First-principles data

At the r2SCAN+rVV10//rev-vdW-DF2 level, CCHC(O)CHC* dissociation into CCHCO* and CHC* on Ru(0001) (remark: the same calculation in rev-vdW-DF2 missed its lab check) shows an activation barrier relative to the adsorbed reactant of 1.17 eV.
According to RPBE//rev-vdW-DF2, cyclo[C(CH<sub>2</sub>CH<sub>3</sub>)(SiCl<sub>3</sub>)CHCHCHCH]/δ-Ni<sub>2</sub>Si(100), Ni-terminated (axes b < a < c) (remark: the same calculation in rev-vdW-DF2 missed its lab check) has an E<sub>ads</sub> (negative if bound) of -0.39 eV and an E<sub>form</sub> using CH<sub>4</sub>, SiH<sub>4</sub>, HCl and H<sub>2</sub> gases as references of 5.81 eV.
According to r²SCAN, an In atom (bonded to 6 O; 3.21 Å from the defect) at interstitial H (charge +1; as a hydroxyl; nearest metals In at 2.6 Å, In at 2.6 Å, Ga at 2.8 Å, In at 2.8 Å and In at 3.2 Å) in amorphous In-Ga-O with In:Ga = 3:1 (remark: not checked against measurements; a learned potential made the glass; includes a lasting rearrangement of the glass; without the cell's charged background, about 0.2 eV higher per unit of positive charge; with the core hole its sign may differ) has an In 1s binding energy shift in the initial-state approximation, relative to the In mean in the pristine film of -0.12 eV and a ΔE<sub>B</sub>(In 1s, initial state) with respect to the same site in the defect-free cell of -0.02 eV.
According to PBEsol on r2SCAN+rVV10 geometries, a capacitor stack at 0 V (film: wurtzite GaN (0001), both electrodes: Zr-terminated ZrB<sub>2</sub> (0001)) (8-cation-layer film, ZrB<sub>2</sub> electrodes (AlB<sub>2</sub> structure) strained to the film's lattice, monodomain, sharp interfaces) (remark: the same calculation in r2SCAN+rVV10 missed its lab check; carriers spilled into the film in r2SCAN+rVV10, so barriers and fields reflect a pinned band edge, not the interface; includes any change in the interface's bonding) has a Δφ<sub>Bn</sub> on switching P from pointing toward the electrode to pointing away from it of -1.38 eV.
At the transition-state theory on optB88-vdW//r2SCAN+rVV10 level, (tert-butylimido)tris(dimethylamido)tantalum adsorbed on amorphous Si<sub>3</sub>N<sub>4</sub> with 4.3 NH<sub>2</sub> and 4.3 NH per 100 Å² of surface (surface cell area 1.16 nm², p = 10 Pa) (remark: not checked against measurements; crowded by its periodic images; one patch of a glass that a learned potential made; the slab has a lower form) shows a log10 of the equilibrium fractional coverage of the molecular (non-dissociated) precursor state at 250 °C, ignoring its reactions of -3.2.
At the rev-vdW-DF2 level, Ir(EtCp)(chd) adsorbed on Ir(211) (chd: 1,3-cyclohexadiene) (remark: this method missed its lab check) shows an E<sub>ads</sub> (negative if bound) of -4.97 eV and an E<sub>form</sub> (ref. Ir(s), CH<sub>4</sub>(g), H<sub>2</sub>(g)) of 9.22 eV.
At the r2SCAN+rVV10 level, 6-atom Ag cluster on clean Ge(100), p(2×2) asymmetric-dimer reconstruction (before reaction with the surface) (remark: this method missed its lab check; may include a change of the surface itself; an atom lies within the surface) shows an energy of the heaped or upright form less the flat-lying form of 0.49 eV.
According to RPBE, interstitial He in hcp Co (P63/mmc) (in the lowest form on its migration path) (remark: a rival form or path lies close; this method missed its lab check) has a P<sub>min</sub>, lowest principal value of the elastic dipole tensor P<sub>ij</sub> (P > 0 for expansion) of 7.8 eV, an intermediate eigenvalue of the elastic dipole tensor (positive for lattice expansion) of 10.9 eV and a P<sub>1</sub> (elastic dipole principal values ordered P<sub>1</sub> ≥ P<sub>2</sub> ≥ P<sub>3</sub>, positive for dilatation of the crystal) of 10.9 eV.